Calculated properties

Co5CuAl6 [Cmmm], (010) surface, 18.2 Å film | SevenNet-l3i5 (machine-learned potential) | E_surf: 1.74 J m⁻²
C49 titanium disilicide | HSE12s | calculated bandgap: 0.00 eV; vs experiment: band gap = 0 eV (C49, metallic, no gap)
La2Au2Al [P4/mbm], (101) surface, 10.8 Å film | r2SCAN | density of electronic states g(E) within roughly 0.2 eV on either side of the Fermi level: 0.672 states/eV per atom
cubic Y6In2N [Fm-3m] | r²SCAN+D3(BJ)-ATM | average volume per atom: 25.2 Å³/atom
tetragonal Au3InSb2 [I4/mmm], (100) facet, 7.9 Å film | r2SCAN | workfunction: 4.70 eV
hexagonal PtNi2Cu3 [P-6m2], (11-20) facet, 7.7 Å film | PBEsol | density of electronic states g(E) within roughly 0.2 eV on either side of the Fermi level: 0.991 states/eV per atom | spin polarization near the Fermi level: -44.62 % | largest atomic spin magnetic moment: 0.528 μ_B
double perovskite MgLa2GeO6, In-on-Ge substitution, 1 in 4 | optB86b-vdW (remark: doubtful: it includes the strain energy of another functional's geometry) | ΔE_sub: 3.37 eV
orthorhombic V3Mo [Cmcm], (110) facet, 14.6 Å film | HSEsol | workfunction: 4.07 eV
monoclinic Cu2InAlS2Se2 [C2], (100) facet, 5.5 Å film | HSE06 | EA: 3.33 eV
monoclinic Ga8TeSe3S4 [Pm] | r²SCAN+D3(BJ) | a: 6.412 angstrom | unit-cell parameter b: 3.712 angstrom | unit cell dimension c: 15.95 angstrom
trigonal Mg3ZnAl3Ge2 [P31m], neutral Mg interstitial, 27-atom cell | r2SCAN | density of electronic states g(E) within roughly 0.4 eV on either side of the Fermi level: 0.311 states/eV per atom
cubic LiBa2PtO6 [Fm-3m], neutral missing Ba atom, 40-atom cell, from the pure elements | WC (remark: doubtful: it includes the strain energy of another functional's geometry) | defect formation energy: 9.70 eV
rhombohedral Cd4AlGa3As4S4 [R3m] | B1WC (remark: doubtful: it includes the strain energy of another functional's geometry) | ΔE_mix vs. R3m CdGaAsS and R3m CdAlAsS: 0.653 meV per atom
hexagonal RbMo3Se3 [P63/m] | r²SCAN+D3(BJ) | average volume per atom: 23.6 Å³/atom
tetragonal Ta2Mo5 [I4/mmm] | EAM (force field) | single-crystal elastic constant C44: 105.2 GPa | νH: 0.313 | longitudinal sound speed in the polycrystalline material: 5.553 km s⁻¹ | transverse wave speed cT in a polycrystalline solid: 2.898 km s⁻¹ | Debye temperature from elastic constants: 381.6 K
trigonal ordered Cd0.5Zn0.5S [P3m1], neutral missing Cd atom (site 3 of 3), 36-atom cell, from the pure elements | PBEsol | defect formation energy: 3.67 eV